Calculated properties

Q: What does r2SCAN give for La4 O5 Pt1 (#164)?
A: The formation energy is -3.23 eV per atom.

Task: estimate the r2SCAN+rVV10 result for B2 ScAg (Pm-3m).
Answer: net magnetic moment μ 0.00 μB per atom

Q: What does r2SCAN give for LuCoSi3 (Cmmm)?
A: The net magnetic moment μ is 0.00 μB per atom.

Q: What does r2SCAN give for H1 O2 Sc1 (#36)?
A: The static ε_r is 11.2.

Q: What does r2SCAN give for Br2 Cd1 Sb2 (#164)?
A: The computed Kane parameter E_p for the transition across the lowest direct bandgap is 2.58 eV and the computed absorption onset offset E_onset − E_g is 0.42 eV.

Task: estimate the r2SCAN result for Mg1 Pt1 Sn1 (#166).
Answer: formation energy -0.70 eV per atom

Q: What does r2SCAN give for Ta2WRu (P4/mmm)?
A: The net magnetic moment μ is 0.00 μB per atom.

Q: What does r2SCAN+rVV10, for the best-conducting or the mean polarisation give for Hf2 N3 Sr1 (#164)?
A: The first plasmon energy E_p (best-conducting or mean polarisation) is 1.93 eV.